| formula | space group | case | functional | remark | result | expt. |
|---|---|---|---|---|---|---|
| Hf4Ru5Si | R-3m | - | a learned potential, quasi-harmonic to first order, on a structure that the potential relaxed and DFT didn't | - | orientationally averaged coefficient of linear thermal expansion α at 300 K from a machine-learned interatomic potential 6.5 10⁻⁶/K; mean αL (ML potential, 300–1000 K) 6.8 10⁻⁶/K; MLIP-predicted mode-averaged Gruneisen parameter at T = 300 K 1.72; (∂P/∂T)_V at 300 K from a machine-learned interatomic potential 4.21 MPa/K; a-axis CTE at 300 K (MLIP) 6.8 10⁻⁶/K; linear thermal expansivity parallel to b at T = 300 K (machine-learned force field) 6.8 10⁻⁶/K | - |
| ThCoGe2 | Cmcm | (131) surface | DFT (r2SCAN) | on (131), next to Co and Th | EFS(H2 dissociation, adjacent fragments, r²SCAN) -0.55 eV | - |
| TaRh6In5 | Cmmm | (010) surface | RPBE | - | E_ads(H) from RPBE -0.17 eV; E_ads(S) from RPBE -0.58 eV; RPBE adsorption energy difference E_ads(H) − E_ads(S) 0.41 eV | - |
| hexagonal VNi3 | No. 194 | - | DFT (r2SCAN) | - | ΔHf -0.20 eV/atom | - |
| K2PbSnIBrCl4 | P-1 | - | r2SCAN+rVV10 | - | calculated density 3.77 g/cm³; energy above the lowest-energy combination of other phases 45 meV/atom; cohesive energy per atom 3.19 eV/atom | - |
| monoclinic Zr(TeO3)2 | No. 4 | - | DFT (r2SCAN) | - | V/N 16.4 Å3/atom | - |
| trigonal Zn10Sn3O13 | No. 164 | - | DFT (r2SCAN) | - | average surface energy γ_avg of the Wulff particle 0.48 J/m^2; flatness of the Wulff construction 1; elongation of the Wulff shape 1.53; sphericity of the Wulff shape 0.84; formation energy ΔEf for a 5 nm crystallite -1.475 eV/atom | - |
| orthorhombic CaLu2O4 | No. 62 | site: Lu | an estimate of Ce³⁺'s light (r2SCAN+U ΔSCF and a learned potential's force constants, scaled to measurement) | - | estimated photon energy of 5d → 4f emission from trivalent cerium 2.13 eV | - |
| CaMg3O4 | Cmmm | - | hybrid DFT (HSE06) | - | computed energy band gap 5.81 eV | - |
| orthorhombic Pt2SnSb (103) | No. 59 | - | DFT (r2SCAN) | - | vacuum work function 4.68 eV | - |
| hexagonal Hf4Pb2C3 | No. 187 | - | DFT (r2SCAN) | - | ΔHf -0.80 eV/atom | - |
| orthorhombic LiOH·H2O | No. 40 | - | r2SCAN+rVV10 | - | ΔHf -1.38 eV/atom | LiOH(H2O) (C2/m): formation enthalpy = -188.77 kcal/mol (single crystal, 298 K) |
| KCaAgSnO4 | P21/c | (101) surface | r2SCAN+rVV10 | - | ionization potential 4.46 eV | - |
| orthorhombic HfTa3Si2 (112) | No. 65 | - | DFT (r2SCAN) | - | surface energy 2.61 J/m^2 | - |
| α-GeSe (201) | No. 62 | - | r2SCAN+rVV10 | - | surface energy 0.34 J/m^2 | - |
| tetragonal Y5Ru3 | No. 140 | - | DFT (r2SCAN) | - | calculated density 6.59 g/cm³; energy above the lowest-energy combination of other phases 50 meV/atom; cohesive energy per atom 5.22 eV/atom; DOS(EF) 0.80 per eV per atom | - |